free-standing brookite TiO2 nanosheet with (210) faces and 3 cation layers, orientation given in the axes of a 9.2 × 5.4 × 5.1 Å cell, both faces clean by r2SCAN+rVV10 (remark: not checked against measurements) -> average net cation charge from Bader analysis in cation layer 1 from the surface, mean of both surfaces 2.30 e, average net cation charge from Bader analysis in cation layer 2 from the surface, mean of both surfaces 2.34 e
m-Hf0.5Zr0.5O2 (-111) slab in vacuum (P21/c, 4 cation layers), Hf and Zr ordered on alternating planes, unpassivated by r2SCAN+rVV10 (remark: not checked against measurements) -> average net cation charge from Bader analysis in cation layer 1 from the surface, mean of both surfaces 2.63 e, average net cation charge from Bader analysis in cation layer 2 from the surface, mean of both surfaces 2.67 e